DFT results

Formula	Space group	Method	Remark	Result	experimental value
ZnGeN2	Pmc21	HSE06	-	calculated direct band gap 2.75 eV; calculated Eg (with SOC) 2.75 eV; mass per unit volume 6.08 g cm⁻³; energy relative to the most stable decomposition products 27 meV/atom	ZnGeN2 (Pna21): band gap = 3.4 eV (direct); ZnGeN2 (orthorhombic, Pna21): band gap = 3.3 eV
GeSbTe3	R-3	HSE06	-	calculated direct band gap 0.92 eV; mass per unit volume 5.48 g cm⁻³; energy relative to the most stable decomposition products -14 meV/atom	-
Ba₇Sr₂Si₁₂O₁₅C₆N₂₀	P1	PBE0	-	calculated direct band gap 5.79 eV; mass per unit volume 3.62 g cm⁻³	-
SrCaHgSn	P4/nmm	HSE06	-	calculated direct band gap 0.50 eV	-
Al₃Ga₂SeI₈Br	P1	HSE06	-	calculated direct band gap 4.11 eV	-
ZrDy₁₆CaSe₉S₁₈	P1	r2SCAN	4f levels left out	calculated direct band gap 0.70 eV	-
Mg₃PbBaF₁₀	C2/m	r2SCAN	-	calculated direct band gap 6.55 eV	-
CdGe8Se2	P-3m1	HSE06	-	calculated direct band gap 0.53 eV; calculated Eg (with SOC) 0.31 eV	-